crystal & space group & system & functional & calculated E$_{g}$ [eV] & experiment \\
\hline
ZnF2 & Fm-3m & - & HSE & 5.57 & ZnF2 (P42/mnm): band gap = 7.0 eV \\
H1 O1 Rb1 & P2$_{1}$/m & +0.8% biaxial strain in the (001) plane & B3LYP & 4.90 & - \\